We ran r2SCAN with HSE06 band edges on Al on Mg's site in Mg3ZnO4 (Pmmm) (site 1a at 0 0 0) and found that its transition level above valence band (+1/0) is 4.85 eV and its transition level below conduction band (+1/0) is 0.03 eV. We ran r2SCAN+rVV10 with HSE06 band edges on the Sn_i defect in TiSnO3 (P21/m) (remark: further charges may be stable) and found that its transition level above valence band (+4/+2) is 1.05 eV, its transition level below conduction band (+4/+2) is 2.03 eV, its transition level above valence band (+2/+1) is 1.87 eV, its transition level below conduction band (+2/+1) is 1.21 eV, its transition level above valence band (+1/0) is 2.22 eV and its transition level below conduction band (+1/0) is 0.86 eV.